Relaxed structures from a DFT study of Hdmap adsorbed on Al-terminated NiAl(100)

They can include metastable forms and reference structures, such as a clean host or a free molecule. Learned potentials proposed many of the starting structures, and made any amorphous part.

A slab (Al48C5H13NNi36O), relaxed in rev-vdW-DF2 with the first 48 atoms held:
104
Lattice="10.3862 0 0 -3.9947 9.5872 0 0 0 27.5" pbc="T T F"
Al 1.997 0.4 6
Al 5.992 1.198 6
Al -0.399 1.997 6
Al 3.595 2.796 6
Al 7.59 3.595 6
Al 1.198 4.394 6
Al 5.193 5.193 6
Al -1.198 5.992 6
Al 2.796 6.791 6
Al 6.791 7.59 6
Al 0.399 8.389 6
Al 4.394 9.188 6
Ni 0 0 7.44
Ni 3.995 0.799 7.44
Ni 7.989 1.598 7.44
Ni 1.598 2.397 7.44
Ni 5.593 3.196 7.44
Ni -0.799 3.995 7.44
Ni 3.196 4.794 7.44
Ni 7.19 5.593 7.44
Ni 0.799 6.392 7.44
Ni 4.794 7.19 7.44
Ni -1.598 7.989 7.44
Ni 2.397 8.788 7.44
Al 1.997 0.4 8.881
Al 5.992 1.198 8.881
Al -0.399 1.997 8.881
Al 3.595 2.796 8.881
Al 7.59 3.595 8.881
Al 1.198 4.394 8.881
Al 5.193 5.193 8.881
Al -1.198 5.992 8.881
Al 2.796 6.791 8.881
Al 6.791 7.59 8.881
Al 0.399 8.389 8.881
Al 4.394 9.188 8.881
Ni 0 0 10.321
Ni 3.995 0.799 10.321
Ni 7.989 1.598 10.321
Ni 1.598 2.397 10.321
Ni 5.593 3.196 10.321
Ni -0.799 3.995 10.321
Ni 3.196 4.794 10.321
Ni 7.19 5.593 10.321
Ni 0.799 6.392 10.321
Ni 4.794 7.19 10.321
Ni -1.598 7.989 10.321
Ni 2.397 8.788 10.321
Al 4.396 9.209 11.75
Al 2.003 0.355 11.754
Al 5.997 1.216 11.756
Al -0.406 2.03 11.771
Al 3.622 2.807 11.754
Al 7.595 3.628 11.787
Al 1.173 4.401 11.782
Al 5.219 5.203 11.796
Al -1.208 5.984 11.815
Al 2.769 6.774 11.762
Al 6.807 7.563 11.79
Al 0.383 8.354 11.775
Ni 1.654 2.353 13.13
Ni 2.413 8.791 13.125
Ni 10.368 0.007 13.164
Ni 3.993 0.791 13.17
Ni 7.992 1.64 13.23
Ni 3.197 4.795 13.207
Ni 4.741 7.247 13.209
Ni 5.604 3.188 13.293
Ni -0.833 4.03 13.42
Ni 7.234 5.605 13.448
Ni 0.756 6.342 13.362
Ni -1.587 7.943 13.364
Al 2.003 0.411 14.59
Al 5.964 1.12 14.606
Al -0.319 1.951 14.591
Al 3.608 2.775 14.629
Al 7.545 3.561 14.638
Al 1.264 4.289 14.595
Al 5.136 5.236 14.62
Al 2.788 6.82 14.605
Al 6.7 7.657 14.605
Al 0.467 8.432 14.59
Al 4.359 9.256 14.665
Al -1.176 6.025 14.817
H 7.587 2.141 16.558
O 7.561 3.141 16.572
H -0.83 3.516 17
N -1.159 6.104 17.066
H -0.917 8.217 17.103
H 0.875 6.665 17.226
H -2.61 7.66 17.179
H 0.607 4.911 17.287
H 7.266 5.367 17.309
C 8.579 3.662 17.498
C -1.586 7.454 17.524
C 0.206 5.883 17.611
C -2.114 5.144 17.701
H 8.694 1.787 18.568
H -1.553 7.497 18.628
H 0.179 5.926 18.715
C 8.516 2.853 18.778
H -2.121 5.362 18.786
H 7.536 2.962 19.265
H -1.089 3.197 19.471

A slab (Al48C5H13NNi36O), relaxed in rev-vdW-DF2 with the first 48 atoms held:
104
Lattice="10.3862 0 0 -3.9947 9.5872 0 0 0 27.5" pbc="T T F"
Al 1.997 0.4 6
Al 5.992 1.198 6
Al -0.399 1.997 6
Al 3.595 2.796 6
Al 7.59 3.595 6
Al 1.198 4.394 6
Al 5.193 5.193 6
Al -1.198 5.992 6
Al 2.796 6.791 6
Al 6.791 7.59 6
Al 0.399 8.389 6
Al 4.394 9.188 6
Ni 0 0 7.44
Ni 3.995 0.799 7.44
Ni 7.989 1.598 7.44
Ni 1.598 2.397 7.44
Ni 5.593 3.196 7.44
Ni -0.799 3.995 7.44
Ni 3.196 4.794 7.44
Ni 7.19 5.593 7.44
Ni 0.799 6.392 7.44
Ni 4.794 7.19 7.44
Ni -1.598 7.989 7.44
Ni 2.397 8.788 7.44
Al 1.997 0.4 8.881
Al 5.992 1.198 8.881
Al -0.399 1.997 8.881
Al 3.595 2.796 8.881
Al 7.59 3.595 8.881
Al 1.198 4.394 8.881
Al 5.193 5.193 8.881
Al -1.198 5.992 8.881
Al 2.796 6.791 8.881
Al 6.791 7.59 8.881
Al 0.399 8.389 8.881
Al 4.394 9.188 8.881
Ni 0 0 10.321
Ni 3.995 0.799 10.321
Ni 7.989 1.598 10.321
Ni 1.598 2.397 10.321
Ni 5.593 3.196 10.321
Ni -0.799 3.995 10.321
Ni 3.196 4.794 10.321
Ni 7.19 5.593 10.321
Ni 0.799 6.392 10.321
Ni 4.794 7.19 10.321
Ni -1.598 7.989 10.321
Ni 2.397 8.788 10.321
Al 7.589 3.589 11.735
Al 5.176 5.2 11.733
Al 2.029 0.395 11.773
Al 5.978 1.169 11.788
Al -0.387 1.993 11.757
Al 3.59 2.763 11.769
Al 1.182 4.413 11.78
Al -1.19 6.016 11.781
Al 2.767 6.814 11.784
Al 6.814 7.594 11.77
Al 0.418 8.392 11.823
Al 4.385 9.184 11.787
Ni 7.996 1.612 13.146
Ni 3.192 4.774 13.139
Ni 0.056 0.003 13.233
Ni 5.59 3.217 13.164
Ni -0.828 3.992 13.195
Ni 7.14 5.537 13.16
Ni 4.795 7.195 13.188
Ni 1.568 2.405 13.266
Ni 4.04 0.778 13.402
Ni 0.774 6.418 13.394
Ni -1.557 8.02 13.361
Ni 2.421 8.785 13.439
Al 2.003 0.447 14.595
Al 6.073 1.292 14.633
Al -0.471 2.027 14.618
Al 3.614 2.858 14.598
Al 7.567 3.59 14.631
Al 1.193 4.371 14.647
Al 5.176 5.182 14.614
Al -1.292 5.936 14.578
Al 2.865 6.706 14.597
Al 6.763 7.518 14.583
Al 4.489 9.223 14.671
Al 0.411 8.394 14.785
O 1.642 0.205 16.509
H 0.65 0.206 16.614
H 4.245 0.995 16.959
N 0.323 8.472 17.057
H -1.486 7.357 17.233
H 2.149 7.389 17.154
H 2.335 9.164 17.175
H 0.014 6.4 17.291
C 1.723 8.327 17.541
C 3.83 0.196 17.599
C -0.456 7.34 17.613
H 2.439 2.559 17.652
C 2.335 0.396 17.782
C 2.049 1.786 18.332
H 0.965 1.939 18.437
H -2.07 9.214 18.456
H 4.261 0.326 18.61
H 1.735 8.306 18.646
H -0.457 7.382 18.719
H 2.515 1.907 19.321

A slab (Al48C5H13NNi36O), relaxed in rev-vdW-DF2 with the first 48 atoms held:
104
Lattice="10.3862 0 0 -3.9947 9.5872 0 0 0 27.5" pbc="T T F"
Al 1.997 0.4 6
Al 5.992 1.198 6
Al -0.399 1.997 6
Al 3.595 2.796 6
Al 7.59 3.595 6
Al 1.198 4.394 6
Al 5.193 5.193 6
Al -1.198 5.992 6
Al 2.796 6.791 6
Al 6.791 7.59 6
Al 0.399 8.389 6
Al 4.394 9.188 6
Ni 0 0 7.44
Ni 3.995 0.799 7.44
Ni 7.989 1.598 7.44
Ni 1.598 2.397 7.44
Ni 5.593 3.196 7.44
Ni -0.799 3.995 7.44
Ni 3.196 4.794 7.44
Ni 7.19 5.593 7.44
Ni 0.799 6.392 7.44
Ni 4.794 7.19 7.44
Ni -1.598 7.989 7.44
Ni 2.397 8.788 7.44
Al 1.997 0.4 8.881
Al 5.992 1.198 8.881
Al -0.399 1.997 8.881
Al 3.595 2.796 8.881
Al 7.59 3.595 8.881
Al 1.198 4.394 8.881
Al 5.193 5.193 8.881
Al -1.198 5.992 8.881
Al 2.796 6.791 8.881
Al 6.791 7.59 8.881
Al 0.399 8.389 8.881
Al 4.394 9.188 8.881
Ni 0 0 10.321
Ni 3.995 0.799 10.321
Ni 7.989 1.598 10.321
Ni 1.598 2.397 10.321
Ni 5.593 3.196 10.321
Ni -0.799 3.995 10.321
Ni 3.196 4.794 10.321
Ni 7.19 5.593 10.321
Ni 0.799 6.392 10.321
Ni 4.794 7.19 10.321
Ni -1.598 7.989 10.321
Ni 2.397 8.788 10.321
Al 5.996 1.197 11.747
Al 3.59 2.791 11.741
Al 1.186 4.397 11.73
Al 1.976 0.375 11.79
Al -0.398 1.963 11.777
Al 7.58 3.613 11.774
Al 5.207 5.224 11.786
Al -1.227 6.012 11.783
Al 2.829 6.802 11.774
Al 6.806 7.588 11.829
Al 0.382 8.39 11.784
Al 4.426 9.175 11.773
Ni 0.822 6.388 13.131
Ni 3.993 0.805 13.18
Ni 7.978 1.591 13.228
Ni 1.593 2.439 13.165
Ni 5.552 3.209 13.172
Ni -0.8 3.973 13.172
Ni 3.167 4.768 13.171
Ni 2.428 8.803 13.234
Ni 7.191 5.597 13.387
Ni 4.819 7.207 13.374
Ni -1.6 8.011 13.438
Ni -3.961 9.531 13.437
Al 2.054 0.52 14.613
Al 5.931 1.248 14.567
Al -0.38 2.044 14.624
Al 3.577 2.811 14.633
Al 7.581 3.543 14.62
Al 1.188 4.399 14.608
Al 5.12 5.139 14.626
Al -1.094 5.946 14.585
Al 2.746 6.729 14.633
Al 4.371 9.234 14.586
Al 0.485 8.382 14.664
Al 6.807 7.542 14.804
O 3.995 9.202 16.492
H 3.221 8.588 16.64
H -2.157 5.878 17.099
N 6.861 7.506 17.083
H 6.511 5.407 17.186
H -1.512 8.142 17.198
H 9.714 0.321 17.255
H -2.69 9.469 17.269
H 4.834 7.026 17.411
C 7.253 6.143 17.53
C -2.491 8.439 17.599
C 4.962 9.178 17.587
C 5.558 7.782 17.764
H 7.783 1.061 18.639
H 7.321 6.12 18.633
H -2.467 8.4 18.704
C 8.26 0.092 18.84
H 5.719 7.61 18.845
H 3.495 8.967 19.176
H 8.991 0.218 19.652

A slab (Al48C5H13NNi36O), relaxed in rev-vdW-DF2 with the first 48 atoms held:
104
Lattice="10.3862 0 0 -3.9947 9.5872 0 0 0 27.5" pbc="T T F"
Al 1.997 0.4 6
Al 5.992 1.198 6
Al -0.399 1.997 6
Al 3.595 2.796 6
Al 7.59 3.595 6
Al 1.198 4.394 6
Al 5.193 5.193 6
Al -1.198 5.992 6
Al 2.796 6.791 6
Al 6.791 7.59 6
Al 0.399 8.389 6
Al 4.394 9.188 6
Ni 0 0 7.44
Ni 3.995 0.799 7.44
Ni 7.989 1.598 7.44
Ni 1.598 2.397 7.44
Ni 5.593 3.196 7.44
Ni -0.799 3.995 7.44
Ni 3.196 4.794 7.44
Ni 7.19 5.593 7.44
Ni 0.799 6.392 7.44
Ni 4.794 7.19 7.44
Ni -1.598 7.989 7.44
Ni 2.397 8.788 7.44
Al 1.997 0.4 8.881
Al 5.992 1.198 8.881
Al -0.399 1.997 8.881
Al 3.595 2.796 8.881
Al 7.59 3.595 8.881
Al 1.198 4.394 8.881
Al 5.193 5.193 8.881
Al -1.198 5.992 8.881
Al 2.796 6.791 8.881
Al 6.791 7.59 8.881
Al 0.399 8.389 8.881
Al 4.394 9.188 8.881
Ni 0 0 10.321
Ni 3.995 0.799 10.321
Ni 7.989 1.598 10.321
Ni 1.598 2.397 10.321
Ni 5.593 3.196 10.321
Ni -0.799 3.995 10.321
Ni 3.196 4.794 10.321
Ni 7.19 5.593 10.321
Ni 0.799 6.392 10.321
Ni 4.794 7.19 10.321
Ni -1.598 7.989 10.321
Ni 2.397 8.788 10.321
Al 1.979 0.386 11.791
Al 6.015 1.195 11.771
Al -0.399 1.968 11.775
Al 3.569 2.793 11.754
Al 7.595 3.566 11.763
Al 1.193 4.383 11.762
Al 5.183 5.239 11.758
Al -1.2 5.972 11.753
Al 2.806 6.823 11.776
Al 6.778 7.608 11.793
Al 0.424 8.401 11.768
Al 4.404 9.189 11.806
Ni 5.527 3.251 13.147
Ni 0.767 6.388 13.143
Ni 4.005 0.803 13.184
Ni -0.802 3.938 13.249
Ni 3.199 4.805 13.192
Ni 7.207 5.573 13.152
Ni -1.553 7.934 13.237
Ni 1.589 2.413 13.273
Ni 8.021 1.574 13.36
Ni 4.765 7.242 13.37
Ni 2.45 8.842 13.365
Ni 6.382 9.551 13.411
Al 2.071 0.372 14.612
Al 5.935 1.303 14.568
Al -0.356 1.994 14.61
Al 3.575 2.81 14.637
Al 7.512 3.629 14.582
Al 1.215 4.458 14.623
Al 5.195 5.194 14.609
Al 2.714 6.756 14.582
Al 6.865 7.499 14.626
Al 0.414 8.379 14.624
Al -1.176 5.92 14.665
Al 4.403 9.199 14.783
O -0.603 2.358 16.528
H -0.547 3.347 16.635
H -3.81 9.339 16.962
H 3.377 7.442 17.14
N 4.465 9.266 17.054
H 7.346 1.49 17.229
H 5.153 7.253 17.172
H 2.392 9.577 17.276
C 4.314 7.864 17.534
C 9.769 0.162 17.604
C 7.325 0.458 17.606
H 1.748 1.555 17.667
C -0.415 1.655 17.797
C 0.974 1.936 18.351
H 9.201 2.062 18.473
H 1.126 3.018 18.471
H 4.285 7.85 18.639
H 5.901 9.311 18.612
H 7.359 0.455 18.712
H 1.095 1.458 19.334
